DFT results

Compound & Symmetry & System & Functional & Remark & Result \\
\hline
LaNiRu & #74 & - & r²SCAN & - & 5d-projected local density of states at the Fermi level per eV per lanthanum atom 0.34; 4f-projected local density of states at the Fermi level per eV per lanthanum atom 0.058; 3d-projected local density of states at the Fermi level per eV per nickel atom 0.64; 4d-projected local density of states at the Fermi level per eV per ruthenium atom 0.85 \\
Sc3Pt2In & P4/mmm & - & r²SCAN & - & volume per atom 19 Å³/atom \\
K3Ag2PdCl9 & P-3m1 & - & r2SCAN+rVV10 & - & mean Bader basin volume V_Bader of K 22.7 Å³; mean Bader basin volume V_Bader of Ag 15.9 Å³; mean Bader basin volume V_Bader of Pd 13.6 Å³; mean Bader basin volume V_Bader of Cl 28.9 Å³ \\
EuNa3Nb2O12Ti2 & #1 & - & r²SCAN & - & calculated E_g (direct) 0.63 eV \\
Mn2RhS4 & #91 & - & r²SCAN & - & volume per atom 18 Å³/atom \\
BeH4Rb2 & #62 & - & r2SCAN shifted to the HSE06 gap & - & photon energy hν at the 1 per micron onset of direct absorption 5.87 eV; calculated absorption edge offset above E_g 0.09 eV; photon energy hν at the 10 per micron onset of direct absorption 6.10 eV; absorption coefficient at 589 nm from direct transitions 0.00 per μm; ideal PCE at 0.5 μm absorber thickness (direct transitions only) 0.0 % \\
Al7Ga4Sr3 & #12 & - & r²SCAN & - & unscreened Drude plasma energy 3.81 eV; minimum unscreened plasma energy over polarizations 3.21 eV; energy of the lowest-lying plasmon 13.16 eV; −ε′/ε″ (633 nm) 0.06; solar-weighted absorptance of an optically thick sample 34 %; fraction of daylight transmitted by a 10-nm-thick film 15 % \\
C12H44Cl6N6O4 & P-1 & - & r2SCAN+rVV10 & - & m_e* (DOS) 1.7 m0; N_C (300 K) 5.4e+19 cm⁻³; E_CB2 − E_CB1 0.55 eV; hole mass 7.6 m0; density-of-states mass m_d* for holes 6.7 m0; N_v at 300 K 4.4e+20 cm⁻³ \\
BaIn3Pd2 & #63 & - & r²SCAN & metallic, and in good metals electrons carry most of the heat & electron thermal conductivity k_e at 300 K (WF law) 17 W/(m K); bulk modulus divided by modulus of rigidity 2.74; longitudinal speed of sound 3.52 km s⁻¹; v_t 1.74 km s⁻¹; average speed of sound 1.96 km s⁻¹; Θ_D 201 K; amorphous limit of the lattice thermal conductivity 0.47 W/(m K) \\
Ba2GaGe3 & #69 & - & r²SCAN & - & volume per atom 28 Å³/atom \\
LaNp2S6Tl3 & #12 & - & r2SCAN+rVV10 & - & 6d-projected electron count per Np site in the occupied bands 1.9; 5f-projected electron count per Np site in the occupied bands 4.2; centre of gravity of the occupied Np 5f states with respect to the top of the valence band -0.48 eV; 3p-projected electron count per S site in the occupied bands 4.6; centre of gravity of the occupied S 3p states with respect to the top of the valence band -3.02 eV \\
Ni5PSb & #123 & - & r²SCAN & - & mean Bader basin volume V_Bader of Ni 11.1 Å³; mean Bader basin volume V_Bader of Sb 16.7 Å³; mean Bader basin volume V_Bader of P 12.8 Å³ \\
As3Cs5Ge & #62 & - & HSE & - & calculated band gap E_g 1.4 eV \\
SbH3SO4F6 & P-1 & - & r2SCAN+rVV10 & - & volume per atom 11 Å³/atom \\
C11H9ClCuN9 & P21/m & - & r2SCAN+rVV10 shifted to the HSE06 gap & - & index of refraction at 32° to the a-axis for a wavelength of 589 nm 1.52; n at 589 nm along the indicatrix axis 29° from the crystallographic c axis 2.27; refractive index at 589 nm for light polarized along b 2.32 \\
Ge6Rh7Ti4 & #229 & - & r²SCAN & - & mean Bader basin volume V_Bader of Ti 10.3 Å³; mean Bader basin volume V_Bader of Rh 17.2 Å³; mean Bader basin volume V_Bader of Ge 15.3 Å³ \\
InTiVCl6 & C2/c & - & r2SCAN+U+rVV10 & - & ΔE_f -1.6 eV/atom \\
C13H10BrClN2PdS & #2 & - & r2SCAN+rVV10 shifted to the HSE06 gap & - & calculated absorption edge offset above E_g 0.02 eV; photon energy hν at the 10 per micron onset of direct absorption 2.54 eV; absorption coefficient at 589 nm from direct transitions 0.00 per μm; ideal PCE at 0.5 μm absorber thickness (direct transitions only) 15.5 % \\
Cs3PuTe6Y2 & #12 & - & r2SCAN+rVV10 & - & electron band mass 13.00 m0 \\
Cs2PbNp2Se6 & C2/m & 237Np Mössbauer spectrum & r2SCAN+rVV10 & - & isomer shift at Np nuclei (NpAl2 standard) 1 mm/s \\
kanonaite (AlMnO5Si) & - & - & r2SCAN+U & - & net spin moment 0.0 μB per atom \\
H2I2Sn & #12 & - & r2SCAN+rVV10 & - & m_e* (DOS) 0.97 m0; N_C (300 K) 2.4e+19 cm⁻³; E_CB2 − E_CB1 1.06 eV; hole mass 0.74 m0; density-of-states mass m_d* for holes 1.2 m0; N_v at 300 K 3.4e+19 cm⁻³ \\
Br6InTlZr & #163 & - & r2SCAN+rVV10 & - & 4d-projected electron count per Zr site in the occupied bands 2.5; 4p-projected electron count per Br site in the occupied bands 5.3; centre of gravity of the occupied Br 4p states with respect to the top of the valence band -2.47 eV \\
CuF6Mn & #148 & - & r2SCAN+U & - & elastic constant C15 -3.6 GPa \\